First-principles data

We ran r²SCAN on LaIrSi3 [I4mm] and found that its 5d-projected local density of states at the Fermi level per eV per lanthanum atom is 0.23, its 4f-projected local density of states at the Fermi level per eV per lanthanum atom is 0.11, its 5d-projected local density of states at the Fermi level per eV per iridium atom is 0.27 and its 3p-projected local density of states at the Fermi level per eV per silicon atom is 0.22.
We ran r²SCAN on Zr₃HfSc₂N₆ [C2/m] and found that its bulk modulus K is 250 GPa.
When Nb₃Ta₂C₄ [C2/m] is calculated with r²SCAN, the theoretical band gap with SOC is 0.00 eV.
When Rh₅RuZr₆ [Cmmm] is calculated with r²SCAN, the N(E_F) is 0.83 per eV per atom.
We ran r²SCAN on La2Mg4PdPt [Amm2] (remark: metallic, and in good metals electrons carry most of the heat) and found that its Pugh ratio (K/G) is 2.22, its v_l is 4.02 km s⁻¹, its transverse sound velocity is 2.14 km s⁻¹, its mean sound speed is 2.39 km s⁻¹, its T_D is 248 K and its glass limit of κ_lat is 0.56 W m-1 K-1.
When Sr₂PtCmO₆ [P2₁/c] is calculated with r²SCAN, the average volume of strontium atoms by Bader partitioning is 16.6 Å³, the average volume of platinum atoms by Bader partitioning is 12.0 Å³, the mean atomic basin volume of curium from Bader analysis is 15.6 Å³ and the average volume of oxygen atoms by Bader partitioning is 13.4 Å³.
When WCa₂Na₃O₆ [C2/m] is calculated with r2SCAN+U, the absolute local spin moment on W including SOC is 0.42 Bohr magnetons.
When (C₄H₈O₂S₂)(C₄H₆O₄) [P1̄] is calculated with r2SCAN+rVV10 shifted to the HSE06 gap, the n(0) is 1.67, the electronic contribution to the dielectric constant is 2.79, the real refractive index (589 nm) is 1.69, the optical anisotropy Δn in the long-wavelength limit is 0.149, the birefringence at 589 nm is 0.158 and the Abbe number (ν_d) is 55.
We ran r2SCAN+rVV10 on C₁₆H₁₁NO₃ [P1̄] and found that its electron band mass is 3.40 m0.
We ran r2SCAN+U shifted to the HSE06 gap on V₄O₃F₉ [P1] and found that its n(0) is 1.93, its electronic contribution to the dielectric constant is 3.73, its real refractive index (589 nm) is 2.09, its optical anisotropy Δn in the long-wavelength limit is 0.436, its birefringence at 589 nm is 0.632 and its photon energy hν at the 1 per micron onset of direct absorption is 2.54 eV.
When Al₂RbCsBr₈ [R3̄] is calculated with HSE, the theoretical minimum direct band gap is 5.69 eV, the theoretical band gap with SOC is 5.57 eV and the theoretical direct band gap with SOC is 5.57 eV.
When Y₂GeO₅ [C2/c] is calculated with r²SCAN, the ΔE(VB1–VB2) is 0.10 eV.